aluminum selenide [P3m1] by sX-LDA → computed smallest direct gap 2.310 eV [observed: Al2Se3 (wurtzite, P63mc): band gap 3.1 eV (298 K)]
BiSF [P3m1], sheet, 3 layers by WC → computed smallest direct gap 0.277 eV